Simulation summary

At the MACE-MPA-0 (machine-learned potential) level, the neutral O vacancy (V_O) (site 4 of 4) in tetragonal Sn₂HfBa₃O₉ (P4/mmm) (pure-element reservoirs, 30-atom supercell) shows a formation energy of 4.06 eV.
According to SevenNet-0+D3(BJ) (machine-learned potential), Mg3Zn2O5 (Immm) has an atomic volume of 9.6 A^3/atom.
According to GFN1-xTB (tight binding), monoclinic SnSi₁₁ (C2) has an atomic volume of 22.6 A^3/atom.
According to DFT (PBE), I substituting for Te in PbCdTe2 (R-3m) (1 in 14) has an a of 4.509 Å, a unit-cell edge length c of 22.01 Å, an average bond length at the dopant site (6 nearest neighbors) of 3.365 Å and a volume change per atom of 1.167 %.
According to rigid-ion Morse (force field), the (001) surface of SnGeO4 (P21/c) (7.5 Å film) has a surface energy σ of 2.16 J m⁻².
According to PET-OMAD-S (machine-learned potential), rhombohedral GaInN₂ (R3m) has an atomic volume of 13.4 A^3/atom.
According to PET-OMat-S (machine-learned potential), the (11-20) surface of Ga2NAs (P3m1) (7.1 Å film) has a surface energy σ of 0.02 J m⁻².
According to DFT (PBE), a (111)-oriented cubic Ag₃V surface (Pm3̄m) (film thickness 9.5 Å) has a surface energy σ of 0.95 J m⁻².